With HSE06, we obtain for a Si-site vacancy (V_Si) in ZrSi2O6 (C2/c, monoclinic) a transition level above valence band (+3/+2) of 0.31 eV, a transition level below conduction band (+3/+2) of 6.47 eV, a transition level above valence band (+2/+1) of 1.74 eV, a transition level below conduction band (+2/+1) of 5.05 eV, a transition level above valence band (+1/0) of 2.43 eV and a transition level below conduction band (+1/0) of 4.36 eV.

Calculations on an O-site vacancy (V_O) in kyanite (Al2SiO5) (crystallographic site 2i, (x, y, z) = (0.44, 0.72, 0.94)) with HSE06 (remark: further charges may be stable) yield a transition level above valence band (+2/+1) of 2.75 eV, a transition level below conduction band (+2/+1) of 4.96 eV, a transition level above valence band (+1/0) of 3.21 eV and a transition level below conduction band (+1/0) of 4.51 eV.

Calculations on interstitial F in ZnInGaO4 (R3m) with r2SCAN with HSE06 band edges (remark: further charges may be stable) yield a transition level above valence band (0/-1) of 1.04 eV and a transition level below conduction band (0/-1) of 1.97 eV.

With HSE06, we obtain for an Al-for-Ge substitution (Al_Ge) in MgGa2GeN4 (I-42m, tetragonal) (remark: further charges may be stable) a transition level above valence band (0/-1) of 0.54 eV and a transition level below conduction band (0/-1) of 2.88 eV.

Calculations on P vacancy in Sr2AlGeP (P21/m) with r2SCAN+rVV10 with HSE06 band edges (remark: further charges may be stable) yield a transition level above valence band (+1/0) of 0.67 eV and a transition level below conduction band (+1/0) of 0.02 eV.

Calculations on a C self-interstitial next to H at an interstitial site (C_i–H_i) in 4H-SiC (P63mc, hexagonal) with r²SCAN yield a transition level above valence band (+1/0) of 0.96 eV and a transition level above valence band (0/-1) of 2.30 eV.

Calculations on a Mg-for-Ga substitution (Mg_Ga) in chalcopyrite AgGaTe2 with r2SCAN+rVV10 with HSE06 band edges yield a transition level above valence band (0/-1) of 0.03 eV.

Calculations on a Fe-for-Mg substitution (Fe_Mg) in Mg2HgS3 (Fdd2, orthorhombic) (8a (0, 0, 0)) with HSE06 yield a transition level above valence band (+1/0) of 1.08 eV and a transition level below conduction band (+1/0) of 1.67 eV.

Calculations on H at an interstitial site (H_i) in Cd3ZnTe4 (P-43m, cubic) with DD-RSH-CAM yield a transition level above valence band (+1/-1) of 1.35 eV and a transition level below conduction band (+1/-1) of 0.77 eV.

With r2SCAN with HSE06 band edges, we obtain for a Ga self-interstitial (Ga_i) in GaAl3O6 (R-3, rhombohedral) (remark: further charges may be stable) a transition level above valence band (+3/+1) of 5.46 eV and a transition level below conduction band (+3/+1) of 1.42 eV.

With r2SCAN with HSE06 band edges, we obtain for a Sb-for-Te substitution (Sb_Te) in Ba2SrTeO6 (R-3, rhombohedral) a transition level above valence band (0/-1) of 1.24 eV and a transition level below conduction band (0/-1) of 4.04 eV.

With HSE06, we obtain for an O-site vacancy (V_O) in M'-LuTaO4 (P2/c, monoclinic) (Wyckoff site 4g, x = 0.27, y = 0.43, z = -0.0) (remark: further charges may be stable) a transition level above valence band (+2/0) of 3.83 eV, a transition level below conduction band (+2/0) of 1.93 eV, a transition level above valence band (0/-1) of 5.03 eV, a transition level below conduction band (0/-1) of 0.73 eV, a transition level above valence band (-1/-2) of 5.29 eV and a transition level below conduction band (-1/-2) of 0.46 eV.

With r2SCAN with HSE06 band edges, we obtain for S vacancy in Bi3In5S12 (C2/m) (site 4i at 0.19 0 0.35) (remark: further charges may be stable) a transition level above valence band (+2/0) of 1.60 eV and a transition level below conduction band (+2/0) of 0.49 eV.

Calculations on H at an interstitial site (H_i) in Pr5Si2O8(SeO3)3F (P-1, triclinic) with r2SCAN with HSE06 band edges (remark: 4f levels left out) yield a transition level above valence band (+1/0) of 3.55 eV, a transition level below conduction band (+1/0) of 2.03 eV, a transition level above valence band (0/-1) of 3.58 eV and a transition level below conduction band (0/-1) of 2.00 eV.

Calculations on a Te-for-Br substitution (Te_Br) in Cu3P4S3Br3 (Pnma, orthorhombic) (8d: 0.2, 0.05, 0.84) with r2SCAN with HSE06 band edges yield a transition level above valence band (+1/0) of 0.39 eV, a transition level below conduction band (+1/0) of 2.32 eV, a transition level above valence band (0/-1) of 1.41 eV and a transition level below conduction band (0/-1) of 1.30 eV.

With DD-RSH-CAM, we obtain for a W-for-Nb substitution (W_Nb) in Nb2Pd3Se8 (Pbam, orthorhombic) (remark: further charges may be stable) a transition level above valence band (+1/0) of 0.80 eV and a transition level below conduction band (+1/0) of 0.20 eV.

Calculations on a Mg-for-Hf substitution next to a W-for-Hf substitution (Mg_Hf–W_Hf) in HfZrO4 (Pc, monoclinic) (chemically ordered alloy) with PBE0 (remark: the host may rearrange around Mg_Hf–W_Hf(+2)) yield a transition level above valence band (+2/+1) of 1.13 eV.

Calculations on an Al-for-Zn substitution (Al_Zn) in tetragonal Sr2ZnMoO6 with r2SCAN with HSE06 band edges (remark: further charges may be stable) yield a transition level above valence band (+1/0) of 3.11 eV and a transition level below conduction band (+1/0) of 0.53 eV.

Calculations on a Mg-for-Al substitution next to an O-site vacancy (Mg_Al–V_O) in theta-Al2O3 with PBE0 yield a transition level above valence band (+1/-1) of 4.15 eV.

Calculations on a Sb-site vacancy (V_Sb) in AuSbO3 (C2/m, monoclinic) with r2SCAN with HSE06 band edges (remark: further charges may be stable; The perfect crystal gains by a distortion that a defect or a carrier set off in another calculation, so it is probably unstable at 0 K, and these numbers are for the undistorted form) yield a transition level above valence band (-1/-2) of 0.40 eV and a transition level below conduction band (-1/-2) of 0.12 eV.

With r2SCAN+rVV10 with HSE06 band edges, we obtain for a Se-site vacancy (V_Se) in Mo2Se3S (P3m1, trigonal) (1a (0, 0, 0.62)) (remark: further charges may be stable) a transition level above valence band (0/-1) of 1.07 eV and a transition level below conduction band (0/-1) of 0.15 eV.

With r2SCAN+rVV10 with HSE06 band edges, we obtain for H at an interstitial site (H_i) in MgZnSe2 (R3m, rhombohedral) a transition level above valence band (+1/-1) of 1.66 eV and a transition level below conduction band (+1/-1) of 1.11 eV.

With HSE06, we obtain for H at an interstitial site (H_i) in Y2(CN2)3 (C2/m, monoclinic) a transition level above valence band (+1/-1) of 2.45 eV and a transition level below conduction band (+1/-1) of 1.12 eV.

With HSE06, we obtain for H at an interstitial site (H_i) in MgCdTeSe (R3m, rhombohedral) a transition level above valence band (+1/-1) of 0.92 eV and a transition level below conduction band (+1/-1) of 0.91 eV.